DFT results

r2SCAN+rVV10 predicts that the reaction WF6 → WF5* + F* (dissociative adsorption) on tungsten (110) surface with half a monolayer of oxygen adsorbed in three-fold hollows in a (2×1) pattern (surface supercell of 1.13 nm²) (remark: a structure isn't fully relaxed; the saddle covers only part of the step; the saddle may be that of another motion) has a zero-point correction to E<sub>a</sub> from the adsorbed state of 0.02 eV and a change in the transition-state energy on including ZPE, versus separated reactants of 0.00 eV.
RPBE-D3//r2SCAN+rVV10 predicts that SiMe3(NMe2) adsorbed on Ge(111), with one Cl on each top Ge atom (molecular adsorption, coverage 0.80 nm⁻²) (remark: not checked against measurements) has an adsorbate binding energy E<sub>b</sub> (more negative = stronger binding) of -0.49 eV.
HSE gives antisite Zn on the Ga sublattice paired with a substitutional Li impurity at the Zn site in IGZO (InGaZnO<sub>4</sub>) in P2/m (Ga and Zn ordered in rows, charge -1, spin 1/2, about C1 symmetry, nucleus: O with 2 Ga at 1.85 to 1.90 Å and 1 Zn at 1.99 Å, 2.83 Å from the atom with the most spin) a p-projected spin magnetization within the atom's PAW sphere of 0.023 electrons.
r²SCAN gives an O atom (bonded to 2 Ga and 1 Zn; 2.82 Å from the defect) at an O vacancy holding two H (charge +2; as one H on metal and a hydroxyl; the missing O was bonded to 2 Ga and 1 Zn; nearest metals Ga at 1.6 Å, Zn at 2.7 Å, Ga at 2.8 Å, Ga at 2.8 Å and Ga at 3.1 Å) in amorphous indium gallium zinc oxide with an atomic ratio of In:Ga:Zn = 1:2:1 (remark: such values missed their lab check; a learned potential made the glass) a ¹⁷O quadrupolar coupling constant C_Q of 5.90 MHz and an asymmetry η<sub>Q</sub> of the quadrupole coupling tensor of 0.43.
r2SCAN+rVV10 predicts that the etch step *ZnBr + HBr(g) → *ZnBr-Br + H (on 1 S), where Br is shared with Zn (HBr splitting its H-Br bond; once the site has reacted with 1 HBr) on bare zinc-blende ZnS(110) (cell area 1.22 nm²) (remark: not checked against measurements; a higher saddle may lie on the way; the saddle covers only a later part of the step) has an activation barrier relative to the initial state of 0.47 eV and a transition state energy with respect to the separated reactants of -0.48 eV.
ωB97X-D3(BJ) gives the transition state of the gas-phase reaction Ru(cymene) + C6H5OH → RuH(OC6H5)(cymene) (singlet path; second reactant: a molecular model of a phenolic hydroxyl; surface modeled: an oxidised carbon mask, or a resist; cymene: p-cymene) (remark: another of the model's groups binds in the highest saddle, which may lie too low) a H-O distance (breaking bond) of 1.25 Å, a H–O Mayer BO (bond being broken) of 0.45, a r_Ru–H (forming bond) of 1.71 Å, a Mayer bond order of the forming Ru-H bond of 0.50, a r_Ru–O (forming bond) of 2.20 Å and a Mayer bond order of the forming Ru-O bond of 0.36.
HISS gives Mg on Ga's site next to interstitial H in zinc-blende GaAs in F-43m (net spin 1 μB at charge -1 and 0 μB at charge -2, in a metastable form at charge -1) (remark: one charge is never the lowest (negative U); the pair isn't bound at some charges; such values missed their lab check) a vertical transition energy for radiative electron capture, initial charge state -1 of 0.90 eV and a vertical excitation energy from the VBM to the defect level, initial charge state -1 of 0.82 eV.
ωB97M-V//ωB97X-D3(BJ) predicts that the reactant complex of the gas-phase reaction Ru(C2H5)Cp(CO)2 + Si(OH)3(Si(OH)3) → Ru(Si(OH)3)(C2H5)(CO)2 + Si(OH)3(cyclo[CHCHCHCHCH]) (singlet; second reactant: a molecular model of an oxygen vacancy, which is an Si-Si bond; surface modeled: silica) (remark: not checked against measurements) has a H<sub>rel</sub> (298 K, separated reactants as zero) of -33.5 kJ/mol.
HSE gives interstitial S in boron nitride (BN) in F-43m (minimum-energy geometry along the jump path) (remark: not checked against measurements) an algebraically smallest eigenvalue of P<sub>ij</sub>, the elastic dipole tensor, in the 0 charge state (positive if the crystal expands) of 35.5 eV, a median of the three elastic dipole tensor eigenvalues for the defect with charge 0 (positive when the crystal tends to expand) of 40.2 eV and a maximum eigenvalue of the elastic dipole tensor P<sub>ij</sub> for q = 0 (positive = expansive) of 71.8 eV.
rev-vdW-DF2 gives CH<sub>3</sub>CH<sub>2</sub>CH<sub>2</sub>CH<sub>2</sub> on Al/Ru-terminated RuAl(110) (remark: this method missed its lab check) a ΔE<sub>f</sub> [CH<sub>4</sub>(g)/H<sub>2</sub>(g) reference] of 1.82 eV.
r2SCAN molecular dynamics gives the recoil ejection of Cu from the surface of clean Cu<sub>2</sub>O(111) surface (Cu atom 1.23 Å below the topmost atom, with 1 Cu-O bond to the surface, 4.418 eV recoil along the outward surface normal, 1.24 nm² cell, 0 K, single trajectory) (remark: may be off, as the trajectory didn't conserve energy well) an upward displacement of the Cu atom at 138.57 fs of 3.52 Å, an upward displacement of the Cu atom at 174.57 fs of 4.01 Å and an upward displacement of the Cu atom at 219.57 fs of 4.53 Å.
ωB97M-V/SMD//B3LYP-D4 predicts that the aqueous oxidation of the Si-B bond of Si(OH)3-BH3⁻ (a cluster model of boron-doped silicon) by HO2⁻ (extra explicit H2O: 3, etchant: 1 mol/L, mechanism: one-step oxidation) (remark: this method missed its lab check; continuum solvation is poor at so high a charge) has a Gibbs free energy barrier at 25 °C (largest rise from the reactants or any preceding minimum) of 84.6 kJ/mol, a log10 of the Eyring rate constant per bond (s⁻¹) at 25 °C and 1 M etchant of -2.0 and a log10 of the dilute-limit bimolecular TST rate constant per bond in M⁻¹ s⁻¹ at 25 °C of -2.0.